Calculated properties

With rSCAN, we obtain for SrS₃ (space group Aea2, orthorhombic) (remark: doubtful: it includes the strain energy of another functional's geometry) a formation energy from the elements of -1.21 eV/atom. With HSE06, we obtain for Al₄NiIr₂Ru (space group P4mm, tetragonal) (remark: doubtful: it includes the strain energy of another functional's geometry) a formation energy from the elements of -1.03 eV/atom. With SOGGA, we obtain for orthorhombic CuGeO3 (space group Pmma) (remark: doubtful: it includes the strain energy of another functional's geometry) a formation energy from the elements of -1.20 eV/atom. Calculations on NiPd₂Co₅ (space group R3m, rhombohedral) with LDA (remark: doubtful: it includes the strain energy of another functional's geometry) yield a formation energy from the elements of 0.12 eV/atom.